Calculations on orthorhombic ordered La₂GaAl₂Sn₀.₅Ge₀.₅ (Imm2, orthorhombic) with DFT-r2SCAN (remark: doubtful: the cell and its end members may not have kept one structure) yield an energy of mixing from La2GaAl2Ge and La2GaAl2Sn in the P-6m2 structure of -0.845 meV/atom.